Calculated properties

r²SCAN+D4 predicts that a neutral boron-on-phosphorus antisite (B_P) in tetragonal B4P2AsSb (P-4m2) (32-atom supercell, elemental reference states) (remark: doubtful: it includes the strain energy of another functional's geometry) has a formation energy of 2.99 eV.
PET-OMAD-S (machine-learned potential) gives a neutral copper-on-palladium antisite (Cu_Pd) (site 2 of 4) in tetragonal Zr2Pd9Cu (P4/mmm) (24-atom supercell, elemental reference states) a formation energy of 0.72 eV.
MACE-MPA-0 (machine-learned potential) gives a neutral native palladium interstitial (Pd_i) in trigonal Ca2Pd9Sb4 (P-3m1) (45-atom supercell, elemental reference states) a formation energy of -0.41 eV.
LDA gives a neutral native bromine interstitial (Br_i) in tetragonal ordered Cs0.75Rb0.25Br (I4/mmm) (32-atom supercell, elemental reference states) (remark: doubtful: it includes the strain energy of another functional's geometry) a formation energy of 0.16 eV.
GAM predicts that a neutral Ta vacancy in Ta2Nb5 (I4/mmm) (35-atom cell, Nb-rich) (remark: doubtful: it includes the strain energy of another functional's geometry) has a formation energy of 4.34 eV.
HSE06 gives a neutral vacant hafnium site (Va_Hf) in rhombohedral Hf2AlN (R-3m) (28-atom supercell, elemental reference states) (remark: doubtful: it includes the strain energy of another functional's geometry) a formation energy of 2.48 eV.
PET-MAD-S 1.6 (machine-learned potential) predicts that a neutral S vacancy in Y8NSe3S3 (R-3m) (30-atom cell, from the pure elements) has a formation energy of 4.41 eV.
r²SCAN gives a neutral Ca vacancy in Ba2CaSnTe4 (P2/m) (32-atom cell, from the pure elements) a formation energy of 5.77 eV.
optB88-vdW predicts that a neutral vacant oxygen site (Va_O) (site 2 of 7) in monoclinic LiInP2O7 (P2_1) (44-atom supercell, elemental reference states) (remark: doubtful: it includes the strain energy of another functional's geometry) has a formation energy of 4.25 eV.
PBEsol predicts that a neutral F interstitial in SrRhF6 (R-3m) (24-atom cell, from the pure elements) has a formation energy of 0.63 eV.
MS1 gives a neutral native silicon interstitial (Si_i) in tetragonal LaV2Si2C (P4/mmm) (24-atom supercell, elemental reference states) (remark: doubtful: it includes the strain energy of another functional's geometry) a formation energy of 4.91 eV.
HSE06 gives a neutral vacant palladium site (Va_Pd) in monoclinic Ba2Pd6BSb (C2/m) (30-atom supercell, elemental reference states) (remark: doubtful: it includes the strain energy of another functional's geometry) a formation energy of 1.19 eV.
PBEsol gives a neutral vacant lead site (Va_Pb) (site 2 of 2) in orthorhombic InPb2I5 (Fmmm) (32-atom supercell, elemental reference states) (remark: doubtful: the cell's symmetry or starting geometry may have kept it from a lower structure) a formation energy of 2.72 eV.
TM gives a neutral sulfur-on-silver antisite (S_Ag) in orthorhombic RbAgZnS2 (Cmme) (40-atom supercell, elemental reference states) (remark: doubtful: it includes the strain energy of another functional's geometry) a formation energy of 0.76 eV.
SOGGA gives a neutral Ni vacancy (site 2 of 4) in Ni9Zn2Sb (P4/mmm) (48-atom cell, from the pure elements) (remark: doubtful: it includes the strain energy of another functional's geometry) a formation energy of 1.63 eV.
WC predicts that a neutral vacant aluminum site (Va_Al) in hexagonal SrAg2Al3 (P6/mmm) (36-atom supercell, elemental reference states) (remark: doubtful: it includes the strain energy of another functional's geometry) has a formation energy of 1.44 eV.
MACE-MPA-0 (machine-learned potential) predicts that a neutral platinum-on-manganese antisite (Pt_Mn) (site 2 of 2) in tetragonal Mn3PtN (P-4m2) (40-atom supercell, elemental reference states) has a formation energy of 1.30 eV.
PBEsol predicts that neutral hydrogen at an interstitial site (H_i) in tetragonal LuScCu2O2Se2 (P4mm) (32-atom supercell, elemental reference states) has a formation energy of 1.28 eV.
SevenNet-l3i5 (machine-learned potential) gives a neutral vacant platinum site (Va_Pt) (site 4 of 4) in tetragonal ScPt9Sn2 (P4/mmm) (24-atom supercell, elemental reference states) a formation energy of 0.97 eV.
r²SCAN+D3(BJ) gives a neutral vacant selenium site (Va_Se) (site 2 of 8) in triclinic ZrSn4S2Se8 (P1) (30-atom supercell, elemental reference states) a formation energy of 1.31 eV.
HSE06+D3(BJ) gives neutral hydrogen at an interstitial site (H_i) in trigonal CrI3 (P-31m) (24-atom cell, Cr-rich growth conditions) (remark: doubtful: it includes the strain energy of another functional's geometry) a formation energy of 1.34 eV.
PET-MAD-S 1.6 (machine-learned potential) gives a neutral molybdenum-on-palladium antisite (Mo_Pd) in cubic MoPd12 (Im-3) (26-atom cell, Pd-rich growth conditions) a formation energy of 0.51 eV.
HSE06 predicts that a neutral zinc-on-palladium antisite (Zn_Pd) in tetragonal YPdZnGe2 (I-4m2) (25-atom supercell, elemental reference states) (remark: doubtful: it includes the strain energy of another functional's geometry) has a formation energy of 1.89 eV.
HSE06 gives a neutral native nickel interstitial (Ni_i) in trigonal TlNiGaF6 (P312) (27-atom supercell, elemental reference states) a formation energy of 2.59 eV.
PBEsol gives a neutral Mg vacancy (site 2 of 2) in Mg2CdHg4Te7 (R3m) (42-atom cell, from the pure elements) (remark: doubtful: it relaxed to a cell whose proportions differ from the given one's by over 8%) a formation energy of 3.19 eV.
r²SCAN+SOC gives a neutral H interstitial in CaPt2Zn (C2/m) (36-atom cell, from the pure elements) (remark: doubtful: it includes the strain energy of another functional's geometry) a formation energy of 0.13 eV.
HSE06 predicts that a neutral Au-on-Pd antisite (4-fold site) in La2Pd3AuAs4 (P-4m2) (30-atom cell, from the pure elements) (remark: doubtful: it includes the strain energy of another functional's geometry) has a formation energy of 1.04 eV.
r²SCAN+rVV10 gives a neutral vacant oxygen site (Va_O) (site 1 of 6) in rhombohedral ScZn3GaO6 (R3m) (33-atom supercell, elemental reference states) a formation energy of 4.61 eV.
r²SCAN gives a neutral Sb-on-Cu antisite in Sc4CuC2Sb (P-6m2) (32-atom cell, from the pure elements) a formation energy of -2.33 eV.
HSE06 predicts that a neutral vacant germanium site (Va_Ge) (site 3 of 5) in rhombohedral SnGe5Si8 (R3m) (42-atom supercell, elemental reference states) (remark: doubtful: it includes the strain energy of another functional's geometry) has a formation energy of 1.58 eV.
r²SCAN predicts that a neutral vacant cadmium site (Va_Cd) (next to 1 Se and 3 Te) in rhombohedral ordered Cd0.6Hg0.4Se0.2Te0.8 (R3m) (40-atom supercell, elemental reference states) has a formation energy of 2.66 eV.
r²SCAN+SOC gives a neutral vacant zirconium site (Va_Zr) in orthorhombic ordered Hf0.5Zr0.5Cu3 (Pmm2) (32-atom supercell, elemental reference states) (remark: doubtful: it includes the strain energy of another functional's geometry) a formation energy of 2.65 eV.